DFT results

r2SCAN+rVV10 predicts that Cu₃Ga₅P₂Se₆ (I-43m, #217) has a volume per atom of 21.1 Å3/atom.
r2SCAN+rVV10 predicts that KGa₂SbSe₂ (P-4m2, #115) has a volume per atom of 27.2 Å3/atom.
r2SCAN+rVV10 predicts that Ag₄WTe₄ (P-1, #2) has a volume per atom of 24.1 Å3/atom.
r2SCAN+U gives W₅O₁₂ (P2₁3, #198) a volume per atom of 19.4 Å3/atom.
r2SCAN+U gives FeP₂TeO₈ (P-1, #2) a volume per atom of 14.1 Å3/atom.
r2SCAN+rVV10 predicts that PdTa₂O₇ (P2₁/c, #14) has a volume per atom of 11.3 Å3/atom.
r2SCAN+rVV10 gives TiSn₃O₅ (P2₁/c, #14) a volume per atom of 15.4 Å3/atom.
r2SCAN+U+rVV10 gives Ca₂Cu₅O₇ (P2/m, #10) a volume per atom of 11.8 Å3/atom.